Simulation summary

Within DFT-HSE06, a defect pair of C at the N position and an O-on-N antisite (C_N–O_N) in N2 O1 Si2 (No. 36) (charge +1, spin 1/2, about C1 symmetry, nucleus: C with 3 Si at 1.79 to 1.82 Å, part of the defect and with the most spin) is found to have a ¹³C hyperfine tensor eigenvalue with the smallest absolute value of -5.68 MHz, an A(¹³C) principal value (second largest in magnitude) of -5.82 MHz, a principal ¹³C hyperfine coupling constant of largest magnitude of 197 MHz and a part of the ¹³C hyperfine constant a_iso due to core-electron spin polarization of -76.4 MHz.
hydrogen interstitial defect in amorphous In-Mg-Zn oxide of metal composition In:Mg:Zn = 3:1:2 (average over sites, Fermi energy at the conduction band bottom, with respect to ½H2) was studied in HISS (remark: a learned potential made the glass; not checked against measurements; some of its traps are shallow in r2SCAN, and may ionise in a larger cell), where its E_form, charge state -1 equals 0.33 eV.
initially clean, siloxane-terminated α-quartz SiO2(0001) with 0.7 O/nm² replaced by Cl (2 Cl per O) (A = 1.44 nm² per surface cell) was studied in RPBE//r2SCAN+rVV10 (remark: a rebuilt layer, which a real surface needn't reach), where its shift of the vacuum level from the unmodified surface, relative to the potential deep in the slab equals 0.03 eV.
An O atom (bonded to 3 In and 1 Zn; 3.34 Å from the defect) at an O vacancy (charge +2; the missing O was bonded to 2 In and 1 Zn; nearest metals Zn at 2.2 Å, In at 2.3 Å, In at 2.4 Å, Zn at 2.7 Å and In at 3.0 Å) in In-Ga-Zn oxide (amorphous, 3:1:2 metal atomic ratio) was studied in DFT-r2SCAN (remark: such values missed their lab check; a learned potential made the glass; includes a lasting rearrangement of the glass), where its C_Q (e²qQ/h) of ¹⁷O equals -2.37 MHz and its ηQ equals 0.50.
A defect pair of As at the Te position and P at the Te position (As_Te–P_Te) in zinc-blende CdTe (in the q = +2 charge state) was studied in DFT-r2SCAN (remark: such values missed their lab check, which had only other elements), where its initial-state Cd 3d core-level shift ΔEB with respect to the perfect crystal for the atom at 2.4 Å from the defect centre equals 0.69 eV, its initial-state Cd 3d core-level binding-energy shift relative to the perfect crystal (single atom 3.2 Å from the defect center, lower value of the 2 inequivalent sites at that distance) equals 0.29 eV, its initial-state Cd 3d core-level binding energy shift relative to the pristine crystal for an atom 3.2 Å from the defect center (higher value of 2 inequivalent site types at that distance) equals 0.41 eV, its initial-state Te 3d core-level shift ΔEB with respect to the perfect crystal for the atom at 3.5 Å from the defect centre equals 0.77 eV, its initial-state Cd 3d core-level shift ΔEB with respect to the perfect crystal for the atom at 3.5 Å from the defect centre equals 0.44 eV and its initial-state Cd 3d core-level shift ΔEB with respect to the perfect crystal for the atom at 3.6 Å from the defect centre equals 0.67 eV.
Within ωB97M-V//ωB97X-D3(BJ), the exchange reaction TaH2(CH3)Cl2(g) + AlH3(g) → TaH3Cl2(g) + AlH2(CH3)(g) (remark: not checked against measurements) is found to have a molar reaction enthalpy ΔrH at T = 298 K of -8.5 kJ/mol, a reaction free energy ΔG at 100 °C and 1 bar of -18.3 kJ/mol, a reaction free energy ΔG at 200 °C and 1 bar of -21.1 kJ/mol, a reaction free energy ΔG at 300 °C and 1 bar of -24.0 kJ/mol and a reaction free energy ΔG at 400 °C and 1 bar of -26.8 kJ/mol.
Br at the C position (Br_C) in zinc-blende SiC (+1 charge state, 1 × 10²⁰ defects per cm³, excluding phonon scattering by free carriers) was studied in r2SCAN + T-matrix and Boltzmann transport (remark: this method missed its lab check on dopants that give free carriers; the defect's scattering is probably a little low), where its mode-averaged phonon-defect scattering rate at 2 THz with only the interatomic force constants (IFCs) perturbed equals 0.16 ns⁻¹, its mode-averaged phonon-defect scattering rate at 3 THz with only the interatomic force constants (IFCs) perturbed equals 1.1 ns⁻¹, its mode-averaged phonon-defect scattering rate at 4 THz with only the interatomic force constants (IFCs) perturbed equals 7.0 ns⁻¹, its mode-averaged phonon-defect scattering rate at 6 THz with only the interatomic force constants (IFCs) perturbed equals 290 ns⁻¹, its mode-averaged phonon-defect scattering rate at 8 THz with only the interatomic force constants (IFCs) perturbed equals 90 ns⁻¹ and its mode-averaged phonon-defect scattering rate at 12 THz with only the interatomic force constants (IFCs) perturbed equals 110 ns⁻¹.
Within DFT-PBEsol, monoclinic (P21/c) HfO2 with Al on 12.5% of the cation sites and W on 6.25% of the cation sites (stress-free, one quasi-random Hf26Al4W2O64 cell) (remark: not checked against measurements) is found to have a relative energy (polar Pca2_1 phase = 0) of -75.5 meV per formula unit.
Sc on La's site in hexagonal La2O3 (P-3m1) (charge -1, spin 1/2, about Cs symmetry, nucleus: Sc with 4 O at 2.00 to 2.02 Å, part of the defect, 3.52 Å from the atom with the most spin) was studied in PBEsol on HSE06 geometries (remark: not checked against measurements; the cell is far too small for this state), where its eQV_zz/h at the ⁴⁵Sc nucleus equals -31.3 MHz.
the reaction Si2H6* → SiH3SiH2* + H* on Si-terminated CoSi2(111) precovered with 3.4 acac per nm² (1.49 nm² cell, acac: acetylacetonate) was studied in RPBE//rev-vdW-DF2 (remark: the layer has a lower arrangement that the search missed; the surface itself rearranges; the layer rearranges into a higher form than its reference, and a lower one may exist), where its apparent activation energy relative to the gas-phase reactant equals 2.61 eV.
Bi on Al's site in rhombohedral AlF3 was studied in r2SCAN with HSE06 band edges (remark: the carriers may be the host's own; a charge may not be stable), where its q_max (stable charge states) equals 2 e.
Within r2SCAN+rVV10, a wurtzite-phase Al0.67Sc0.33N(0001) layer between two molybdenum (110) contacts held at the same potential (8 cation planes thick, ordered alloy with zigzag chains of the rarer cation, bcc Mo strained to fit the film, single domain, with Ga in place of all the outermost cations at its top interface) (remark: not checked against measurements; an interface reacted; such voltages were far off in lab checks, mostly with the wrong sign) is found to have a built-in potential Vbi (n-type Schottky barrier at the top electrode minus that at the bottom, at D = 0) of 0.14 V.